Calculated properties

When Ca2 N3 V1 (#15) is calculated with r2SCAN, the ratio of bulk modulus to shear modulus is 1.87, the longitudinal acoustic velocity is 7.18 km/s, the transverse acoustic velocity is 4.01 km/s, the average elastic wave velocity v_m is 4.47 km/s, the Debye temperature is 552 K and the κ_min is 1.5 W m⁻¹ K⁻¹.
We ran r2SCAN+rVV10 on TlNbO3 (R-3) and found that its energy above hull (E_hull) is 18 meV atom⁻¹, its E_coh is 5.88 eV atom⁻¹, its density ρ is 6.92 g/cm3 and its formation enthalpy with spin-orbit coupling is -2.308 eV atom⁻¹.
When Al12 Mg16 Sc1 (#217) is calculated with r2SCAN, the G-modulus is 24.0 GPa, the tensile modulus is 63.0 GPa, the lateral contraction ratio ν is 0.31, the density ρ is 2.22 g/cm3, the incompressibility K is 56.5 GPa and the A_U is 0.53.
We ran r2SCAN on topaz-type Al2GeO4F2 and found that its ratio of bulk modulus to shear modulus is 1.52, its longitudinal acoustic velocity is 8.09 km/s, its transverse acoustic velocity is 4.79 km/s, its average elastic wave velocity v_m is 5.30 km/s, its Debye temperature is 730 K and its κ_min is 2.1 W m⁻¹ K⁻¹.
We ran r2SCAN+U shifted to the HSE06 gap on Mn3Cr2Sb(PO4)6 (P1) and found that its refractive index at 589 nm in a direction 46° from the b axis is 1.51, its index of refraction at 589 nm along a principal axis tilted 45° from a is 1.62 and its index of refraction at 589 nm for light polarized 30° from the c-axis is 1.97.
When Zr4AuAs (P4/mcc) is calculated with r2SCAN, the shortest As–As distance is 2.77 Å, the shortest Au–Au distance is 2.77 Å and the nearest-neighbour bond length d(Zr–As) is 2.85 Å.
We ran r2SCAN+U on ZnCoSnF6 (P312) and found that its per-atom electron population of the occupied Zn(3d) states is 10, its centroid of the occupied Zn 3d PDOS (E_VBM = 0) is -4.61 eV, its per-atom electron population of the occupied Co(3d) states is 7.1, its centroid of the occupied Co 3d PDOS (E_VBM = 0) is -2.62 eV, its per-atom electron population of the occupied Sn(5s) states is 1.9 and its centroid of the occupied Sn 5s PDOS (E_VBM = 0) is -3.31 eV.
We ran r2SCAN on Al1 Ga1 Mg4 Pt2 (#187) and found that its (ρλ)_max (worst transport axis) is 35.9 ×10⁻¹⁶ Ω m².
We ran r2SCAN on Au4 La2 Mg1 Sn1 (#164) and found that its real relative permittivity (n² − k²) at 633 nm is -3.4 and its imaginary part of the dielectric function at 633 nm is 15.
When Mg1 Zn5 Zr6 (#71) is calculated with r2SCAN, the plasma frequency ω_p is 1.90 eV, the RMS Fermi velocity is 3.55 ×10⁵ m/s, the ρλ is 50.9 ×10⁻¹⁶ Ω m², the minimum plasma frequency is 1.73 eV, the largest principal value of ω_p is 2.01 eV and the ρ × λ (best axis) is 45.9 ×10⁻¹⁶ Ω m².
We ran r2SCAN on F12 K1 Li4 Pd3 (#204) and found that its nearest-neighbour bond length d(Pd–F) is 1.98 Å, its nearest-neighbour bond length d(Li–F) is 2.04 Å and its nearest-neighbour bond length d(K–F) is 2.74 Å.
We ran r2SCAN on Co5 Mn1 Se8 (#216) and found that its average Bader volume per Co atom is 11.2 Å^3, its average Bader volume per Mn atom is 14.5 Å^3 and its average Bader volume per Se atom is 23.2 Å^3.
When Ba2 Mn1 Pt3 Sb4 (#115) is calculated with r2SCAN+rVV10, the plasma frequency ω_p is 3.35 eV, the RMS Fermi velocity is 5.20 ×10⁵ m/s, the ρλ is 26.8 ×10⁻¹⁶ Ω m², the minimum plasma frequency is 2.09 eV, the largest principal value of ω_p is 3.82 eV and the ρ × λ (best axis) is 20.6 ×10⁻¹⁶ Ω m².
We ran r2SCAN+rVV10 on C14H13NO (#7) and found that its E(VB) − E(VB−1) is 0.00 eV.
We ran r2SCAN+rVV10 on Sn-119 Mossbauer data on S1 Sn3 Te4 Y8 (#166) and found that its isomeric shift of Sn referred to CaSnO3 or SnO2 is 1.87 mm/s, its QS(Sn) is -0.08 mm/s, its electric field gradient V_zz at Sn is 0.88 ×10²¹ V/m² and its η_Q(Sn) is 0.66.
We ran r2SCAN+rVV10 on Cs2CaCuCl6 (I4/mmm) and found that its atomic volume is 27.3 Å^3/atom.